At the HSE06 ΔSCF on r2SCAN geometries level, C on Si's site next to interstitial O in β-Si3N4 (space group P63/m) (charge -2, atom: C with 1 O at 1.23 Å and 2 N at 1.43 to 1.44 Å, part of the defect) (remark: such values missed their lab check) shows a C 1s core-level shift with respect to C_Si in the 0 charge state of -1.71 eV. At the HSE06+D3(BJ)//r2SCAN+rVV10 level, Mo_2/MgO(100) (clean surface) (most stable cluster geometry obtained, surface reaction not included) (remark: the same calculation in r2SCAN+rVV10 missed its lab check) shows an average adatom–adatom binding energy per atom of the cluster, isolated-adatom reference (positive = attractive) of 1.36 eV, a single-atom removal energy, referenced to an isolated adatom on the surface of 2.73 eV and an Eb = (E_slab + n E_atom − E_cluster/slab)/n of 2.21 eV.